Calculations on a single gas-phase pair of neutral Zr and Pt atoms (lowest-energy state found, with respect to the isolated atoms) with scalar-relativistic CCSD(T) (remark: not checked against measurements) yield a pair potential V(r) at r = 0.35 Å of 10503.0 eV, a pair potential V(r) at r = 0.8 Å of 662.1 eV, a pair potential V(r) at r = 0.9 Å of 395.6 eV and a pair potential V(r) at r = 1 Å of 238.8 eV.
Calculations on a single gas-phase pair of neutral Li and Ru atoms (lowest-energy state found, with respect to the isolated atoms) with scalar-relativistic PBE0 (remark: not checked against measurements) yield a pair potential V(r) at r = 0.35 Å of 803.0 eV, a pair potential V(r) at r = 0.4 Å of 565.8 eV, a pair potential V(r) at r = 0.45 Å of 406.0 eV, a pair potential V(r) at r = 0.5 Å of 297.1 eV, a pair potential V(r) at r = 0.6 Å of 168.1 eV and a pair potential V(r) at r = 0.7 Å of 100.3 eV.
Calculations on a single gas-phase pair of neutral Rh and Tl atoms (lowest-energy state found, with respect to the isolated atoms) with scalar-relativistic r2SCAN (remark: not checked against measurements) yield a pair potential V(r) at r = 0.9 Å of 469.1 eV and a pair potential V(r) at r = 1 Å of 297.2 eV.
With scalar-relativistic MP2, we obtain for a single gas-phase pair of neutral Ga and Br atoms (lowest-energy state found, with respect to the isolated atoms) (remark: not checked against measurements) a pair potential V(r) at r = 0.8 Å of 314.8 eV, a pair potential V(r) at r = 0.9 Å of 187.0 eV, a pair potential V(r) at r = 1 Å of 115.8 eV, a pair potential V(r) at r = 1.1 Å of 73.56 eV, a pair potential V(r) at r = 1.2 Å of 47.00 eV and a pair potential V(r) at r = 1.3 Å of 29.59 eV.